Simulation summary

rutile germanium(IV) oxide [No. 136], Hg-for-Ge substitution, charge +1, spin 1/2, about D2h symmetry, nucleus: Ge with 6 O at 1.84 to 1.92 Å, 2.96 Å from the atom with the most spin, mean of 2 alike / DD-PBE0 on HSE06 geometries (remark: the isotropic part lacks core polarization) / isotropic ⁷³Ge hyperfine coupling a 2.42 MHz / axial ⁷³Ge hyperfine coupling b (A∥ = a + 2b) -0.04 MHz